Computed values

- tantalum ruthenium vanadium nitride TaRuVN3 (space group P3): PET-OMat-S (machine-learned potential) (remark: without LO-TO splitting) maximum zone-center phonon frequency (no LO-TO splitting) 656 cm⁻¹
- SrLu2S2H4 (space group I4/mmm), +1% uniaxial strain along [100], other dimensions held: LDA energy relative to the unstrained structure 0.670 meV per atom, stress along the uniaxial loading direction (positive for tension) 1.739 GPa